[DFT (r2SCAN)] GaIn3Se2Te2 (100) surface [No. 5], 8.2 Å thin film: mean nearest-neighbour (NN) spacing = 2.628 Å, slab thickness between the outermost nuclei = 7.296 Å, shortest interatomic distance d_min = 2.440 Å
[DFT (PBEsol)] ordered Mg0.5Zn0.5Se (11-20) surface [No. 160], 8.2 Å thin film: ionization potential = 5.98 eV
[r²SCAN+D4] Al2AsSb [P3m1], neutral As-on-Sb antisite (site 3 of 3), 48-atom cell, from the pure elements (remark: doubtful: it includes the strain energy of another functional's geometry): ΔE_f = -0.76 eV
[DFT (LDA)] intermetallic Mn3Ga (0001) surface [No. 194], 4.0 Å thin film: work function Φ = 5.14 eV